Computed values

We ran PBEsol+DMFT on Ag2Mn2TiSe6 (P-31m) and found that its largest long-lived d-shell local moment in the paramagnetic state is 3.802 Bohr magnetons and its largest unscreened (instantaneous) d-shell local moment is 3.944 Bohr magnetons.

When Y3Ni2Ag3 (P-62m) is calculated with PBEsol+DMFT, the largest long-lived d-shell local moment in the paramagnetic state is 0.031 Bohr magnetons, the largest unscreened (instantaneous) d-shell local moment is 0.982 Bohr magnetons and the mass enhancement factor is 1.055.

We ran PBEsol+DMFT on monoclinic Pt4Co4Si3Ge (#6) and found that its largest long-lived d-shell local moment in the paramagnetic state is 0.625 Bohr magnetons, its largest unscreened (instantaneous) d-shell local moment is 1.491 Bohr magnetons and its mass enhancement factor is 1.761.

When cubic CoTi2O4 (#227) is calculated with PBEsol+DMFT, the largest long-lived d-shell local moment in the paramagnetic state is 2.859 Bohr magnetons and the largest unscreened (instantaneous) d-shell local moment is 2.890 Bohr magnetons.

When trigonal V2ZrS4Te2 (#164) is calculated with PBEsol+DMFT, the largest long-lived d-shell local moment in the paramagnetic state is 1.168 Bohr magnetons, the largest unscreened (instantaneous) d-shell local moment is 2.112 Bohr magnetons and the mass enhancement factor is 2.201.

When MnGe2 (I4/mcm) is calculated with PBEsol+DMFT, the largest long-lived d-shell local moment in the paramagnetic state is 1.168 Bohr magnetons, the largest unscreened (instantaneous) d-shell local moment is 2.198 Bohr magnetons and the mass enhancement factor is 2.452.

We ran PBEsol+DMFT on MoGa (Pnma) and found that its largest long-lived d-shell local moment in the paramagnetic state is 0.341 Bohr magnetons, its largest unscreened (instantaneous) d-shell local moment is 1.830 Bohr magnetons and its mass enhancement factor is 1.320.

We ran PBEsol+DMFT on trigonal ZrTiSe2Te2 (#156) (at 1.5 GPa) and found that its largest long-lived d-shell local moment in the paramagnetic state is 0.078 Bohr magnetons, its largest unscreened (instantaneous) d-shell local moment is 1.502 Bohr magnetons and its mass enhancement factor is 1.091.

We ran PBEsol+DMFT on orthorhombic Sc2TaCo2 (#65) and found that its largest long-lived d-shell local moment in the paramagnetic state is 0.321 Bohr magnetons, its largest unscreened (instantaneous) d-shell local moment is 1.469 Bohr magnetons and its mass enhancement factor is 1.300.

When tetragonal HfZrTi2As2 (#107) is calculated with PBEsol+DMFT, the largest long-lived d-shell local moment in the paramagnetic state is 0.204 Bohr magnetons, the largest unscreened (instantaneous) d-shell local moment is 1.642 Bohr magnetons and the mass enhancement factor is 1.190.

When triclinic niobium pentaiodide (#2) (at 6 GPa) is calculated with PBEsol+DMFT, the largest long-lived d-shell local moment in the paramagnetic state is 0.053 Bohr magnetons and the largest unscreened (instantaneous) d-shell local moment is 1.691 Bohr magnetons.

When TiVPtSe6 (Cm) is calculated with PBEsol+DMFT, the largest long-lived d-shell local moment in the paramagnetic state is 1.251 Bohr magnetons, the largest unscreened (instantaneous) d-shell local moment is 2.132 Bohr magnetons and the mass enhancement factor is 2.195.

When rhombohedral CrZnO2 (#166) (on the lattice of MoZnO2) is calculated with PBEsol+DMFT, the largest long-lived d-shell local moment in the paramagnetic state is 2.680 Bohr magnetons and the largest unscreened (instantaneous) d-shell local moment is 2.903 Bohr magnetons.

We ran PBEsol+DMFT on trigonal Lu3TiSn2N2 (#156) and found that its largest long-lived d-shell local moment in the paramagnetic state is 0.204 Bohr magnetons, its largest unscreened (instantaneous) d-shell local moment is 1.581 Bohr magnetons and its mass enhancement factor is 1.125.

When Rh3Pt (I4/mmm) is calculated with PBEsol+DMFT, the largest long-lived d-shell local moment in the paramagnetic state is 0.148 Bohr magnetons, the largest unscreened (instantaneous) d-shell local moment is 1.313 Bohr magnetons and the mass enhancement factor is 1.195.

We ran PBEsol+DMFT on tetragonal CrPd (#123) and found that its largest long-lived d-shell local moment in the paramagnetic state is 4.008 Bohr magnetons and its largest unscreened (instantaneous) d-shell local moment is 4.149 Bohr magnetons.

We ran PBEsol+DMFT on trigonal TiW3S4Se4 (#156) and found that its largest long-lived d-shell local moment in the paramagnetic state is 0.023 Bohr magnetons, its largest unscreened (instantaneous) d-shell local moment is 1.491 Bohr magnetons and its mass enhancement factor is 1.066.

When Fe5Co6Ga (Cmmm) (+0.75% shear strain between [001] and [010]) is calculated with PBEsol+DMFT, the largest long-lived d-shell local moment in the paramagnetic state is 2.435 Bohr magnetons and the largest unscreened (instantaneous) d-shell local moment is 2.688 Bohr magnetons.

We ran PBEsol+DMFT on hexagonal Co2BC (#187) and found that its largest long-lived d-shell local moment in the paramagnetic state is 0.140 Bohr magnetons, its largest unscreened (instantaneous) d-shell local moment is 1.465 Bohr magnetons and its mass enhancement factor is 1.251.

We ran PBEsol+DMFT on BaNbS3 (Pm-3m) and found that its largest long-lived d-shell local moment in the paramagnetic state is 0.144 Bohr magnetons, its largest unscreened (instantaneous) d-shell local moment is 1.708 Bohr magnetons and its mass enhancement factor is 1.126.

When CrFeIr2 (P2/m) is calculated with PBEsol+DMFT, the largest long-lived d-shell local moment in the paramagnetic state is 0.644 Bohr magnetons, the largest unscreened (instantaneous) d-shell local moment is 2.023 Bohr magnetons and the mass enhancement factor is 1.471.

When hexagonal TiZnSn (#194) (on the lattice of TiZnAl) is calculated with PBEsol+DMFT, the largest long-lived d-shell local moment in the paramagnetic state is 0.434 Bohr magnetons, the largest unscreened (instantaneous) d-shell local moment is 1.762 Bohr magnetons and the mass enhancement factor is 1.349.

We ran PBEsol+DMFT on orthorhombic TaNi (#62) and found that its largest long-lived d-shell local moment in the paramagnetic state is 0.055 Bohr magnetons, its largest unscreened (instantaneous) d-shell local moment is 1.073 Bohr magnetons and its mass enhancement factor is 1.119.

When hexagonal TiFe6Ge4Si2 (#191) (-1.5% uniaxial strain along [1-100]) is calculated with PBEsol+DMFT, the largest long-lived d-shell local moment in the paramagnetic state is 0.970 Bohr magnetons, the largest unscreened (instantaneous) d-shell local moment is 1.887 Bohr magnetons and the mass enhancement factor is 2.199.

When monoclinic TiMn2S6 (#12) (at 4 GPa) is calculated with PBEsol+DMFT, the largest long-lived d-shell local moment in the paramagnetic state is 2.629 Bohr magnetons and the largest unscreened (instantaneous) d-shell local moment is 2.962 Bohr magnetons.

We ran PBEsol+DMFT on trigonal NbMo3Se7Te (#156) (-1% biaxial strain in the (0001) plane) and found that its largest long-lived d-shell local moment in the paramagnetic state is 0.228 Bohr magnetons, its largest unscreened (instantaneous) d-shell local moment is 1.765 Bohr magnetons and its mass enhancement factor is 1.133.

When orthorhombic MnCoAs3 (#65) is calculated with PBEsol+DMFT, the largest long-lived d-shell local moment in the paramagnetic state is 3.322 Bohr magnetons and the largest unscreened (instantaneous) d-shell local moment is 3.522 Bohr magnetons.

When MoSn2S4Se2 (C2/m) (+2% biaxial strain in the (001) plane, other dimensions held) is calculated with PBEsol+DMFT, the largest long-lived d-shell local moment in the paramagnetic state is 1.524 Bohr magnetons and the largest unscreened (instantaneous) d-shell local moment is 2.241 Bohr magnetons.

When Co5Ni3 (Cmmm) (+0.75% uniaxial strain along [100]) is calculated with PBEsol+DMFT, the largest long-lived d-shell local moment in the paramagnetic state is 1.025 Bohr magnetons, the largest unscreened (instantaneous) d-shell local moment is 1.679 Bohr magnetons and the mass enhancement factor is 2.592.

We ran PBEsol+DMFT on tetragonal Ta5Mn4Ni (#123) (+3% biaxial strain in the (001) plane, other dimensions held) and found that its largest long-lived d-shell local moment in the paramagnetic state is 0.222 Bohr magnetons, its largest unscreened (instantaneous) d-shell local moment is 1.793 Bohr magnetons and its mass enhancement factor is 1.285.

When tetragonal TiMnSb (#129) (+2.25% shear strain between [001] and [100]) is calculated with PBEsol+DMFT, the largest long-lived d-shell local moment in the paramagnetic state is 0.302 Bohr magnetons, the largest unscreened (instantaneous) d-shell local moment is 1.964 Bohr magnetons and the mass enhancement factor is 1.369.

We ran PBEsol+DMFT on triclinic MgCdMn4S2Se4 (#1) (on the lattice of MgCdZn4S2Se4) and found that its largest long-lived d-shell local moment in the paramagnetic state is 4.752 Bohr magnetons and its largest unscreened (instantaneous) d-shell local moment is 4.778 Bohr magnetons.